We ran rev-vdW-DF2//r2SCAN+rVV10 on the reaction C2H5O* → C2H4O + H* at a full inhibitor layer of ethanol (bound by EtOH + OH* → C2H5O* + H2O; 3.4 per nm²) on amorphous WO3 with 4.1 OH per nm² (a model of tungsten's native oxide) (1.46 nm² cell) (remark: r2SCAN+rVV10 missed its lab check on layers' densities and losses; may be too low, as electrons probably enter the slab's coarsely sampled conduction band; one patch of a glass that a learned potential made) and found that its barrier height is 2.11 eV, its energy change of reaction, with the products still adsorbed is 2.14 eV, its energy of reaction to the separated products is 2.81 eV and its byproduct desorption energy, E_des is 0.67 eV.

When the initial uptake of bis(ethylcyclopentadienyl)ruthenium after the inhibitor butylphosphonic acid (100 Pa; a full layer wherever it stays) on bare Cu(111) versus methylated amorphous SiO2 (a model of SiOCH), with 2.8 Si-CH3 and 1.4 OH per nm² (precursor at 10 Pa) is calculated with transition-state theory on optB88-vdW//r2SCAN+rVV10 (no better than guessing on published processes) (remark: r2SCAN+rVV10 missed its lab check on sticking probabilities; first steps on ideal surfaces, not a film's selectivity; one patch of a glass that a learned potential made; the slab may have a lower form; this approach missed its lab check on selectivity; uptake on Cu(111) is rough), the log10 of the ratio of the uptake rate on Cu(111) to that on SiOCH at 150 °C is -19.2, the log10 of the ratio of the uptake rate on Cu(111) to that on SiOCH at 250 °C is -15.7 and the log10 of the ratio of the uptake rate on Cu(111) to that on SiOCH at 350 °C is -13.1.

When the etch step (*NH)2(*O)SiF + HF(g) + HF(g) → (*NH)(*O)SiF2···*NH2 + HF(g) (HF adding across the Si-N back bond, with a second HF as the proton's relay; NH in place of two of the site's O neighbours) on hydroxylated α-cristobalite SiO2(101) with 4.9 single silanols per nm² (cell area 1.63 nm²) is calculated with r2SCAN+rVV10, the d(Si–F) of the new bond in the product is 1.68 Å and the d(N–H) of the new bond in the product is 1.02 Å.

When the reaction O-H* + HfCp(NMe2)3 → O-Hf(C5H5)(NMe2)2* + HNMe2 (HfCp(NMe2)3 = (cyclopentadienyl)tris(dimethylamido)hafnium) at a full inhibitor layer of trichloro(propyl)silane (bound by Si(nPr)Cl3 + H* → SiC3H7Cl2* + HCl; 2.5 per nm²) on a-HfO2 slab with 6.7 surface OH per nm² (supercell area of 1.19 nm²) is calculated with rev-vdW-DF2//r2SCAN+rVV10 (remark: not checked against measurements; one patch of a glass that a learned potential made), the energy of the separated products relative to the separated reactants is 1.47 eV.

We ran r2SCAN with spin–orbit coupling + Boltzmann transport on Nb2AlC MAX phase (space group P63/mmc) (remark: the same calculation in r2SCAN missed its lab check) and found that its phonon-limited electrical resistivity along a at 295 K is 12.1 μΩ cm, its ρc(295 K), phonon-limited is 62.6 μΩ cm and its direction-averaged phonon-limited resistivity at 295 K is 16.5 μΩ cm.

When CF3COOH adsorbate on the clean (111) surface of iridium (associative (non-dissociative) adsorption at 0.98 nm⁻²) is calculated with rev-vdW-DF2 (remark: the same calculation in r2SCAN+rVV10 missed its lab check), the adsorption energy (negative if bound) is -0.62 eV.

When the initial uptake of MoCl5 after the inhibitor butylphosphonic acid (100 Pa; a full layer wherever it stays) on Si(100)-(2×1), with one H on each dimer atom versus amorphous SiO2 with 4.1 OH per nm² (precursor at 10 Pa) is calculated with transition-state theory on rev-vdW-DF2//r2SCAN+rVV10 (no better than guessing on published processes) (remark: this method missed its lab check on sticking probabilities; first steps on ideal surfaces, not a film's selectivity; one patch of a glass that a learned potential made; the slab has a lower form; this approach missed its lab check on selectivity; uptake on SiO2 is rough), the log10 of the ratio of the uptake rate on H-terminated Si to that on SiO2 at 250 °C is 0.8, the log10 of the ratio of the uptake rate on H-terminated Si to that on SiO2 at 400 °C is 0.7 and the log10 of the ratio of the uptake rate on H-terminated Si to that on SiO2 at 550 °C is 0.7.

When CH2CH(a) → C2H2(a) + H(a) on the Rh(111) facet is calculated with optB88-vdW//rev-vdW-DF2 (remark: not checked against measurements), the reaction energy relative to isolated adsorbed species, without coadsorbate interactions is -0.37 eV.